Crystal; Symmetry; Method; Wavenumber of the lowest-lying optical phonon at the Brillouin zone centre (negative if imaginary) [cm⁻¹]
Au2InSi3; P-4m2, no. 115; DFT (PBEsol); 13.45